reaction Co(EtCp)2* → Co(cyclo[C(CHCH3)CHCHCHCH])(EtCp)* + H* on Co(0001) | harmonic transition-state theory on r²SCAN+rVV10//rev-vdW-DF2 (remark: the same calculation in rev-vdW-DF2 missed its lab check on barriers; its magnetic state may differ from rev-vdW-DF2's) | log10 of the backward rate constant in s⁻¹ (300 °C, per site at unit coverages) -2.3
neutral Ne atom interacting with a neutral Ru atom in vacuum, lowest-energy state found, zero impact parameter, as a function of c.m. collision energy | scalar-relativistic r²SCAN (remark: not checked against measurements) | distance of closest approach (at 1 eV) 2.039 Å | distance of closest approach (at 3 eV) 1.759 Å | distance of closest approach (at 10 eV) 1.448 Å | distance of closest approach (at 30 eV) 1.191 Å | distance of closest approach (at 100 eV) 0.915 Å | distance of closest approach (at 300 eV) 0.683 Å
4H-SiC (P6_3mc), substitutional chlorine on the carbon site (Cl_C), at a hexagonal (h) C lattice site, total spin moment 0 μB in the +1 charge state and 1 μB in the 0 charge state | DFT-HSE06 (remark: the spin is unsure; a lower electronic state was found; such values missed their lab check) | relaxation energy (charge +1, from the geometry of charge 0) 0.70 eV | Huang Rhys factor (charge +1, from the geometry of charge 0) 13 | effective phonon energy (charge +1, along the +1/0 configuration coordinate) 51 meV | relaxation energy (charge 0, from the geometry of charge +1) 0.55 eV | Huang Rhys factor (charge 0, from the geometry of charge +1) 10 | effective phonon energy (charge 0, along the +1/0 configuration coordinate) 47 meV
the reaction AlCl* → Al* + Cl* on Mo(110) | harmonic transition-state theory on RPBE//rev-vdW-DF2 | log10 of the forward rate constant in s⁻¹ (200 °C) 5.9 | log10 of the forward rate constant in s⁻¹ (300 °C) 7.0 | log10 of the forward rate constant in s⁻¹ (400 °C) 7.7 | log10 of the backward rate constant in s⁻¹ (300 °C, per site at unit coverages) 8.5 | log10 of the reaction probability per collision from the gas (300 °C) 0.0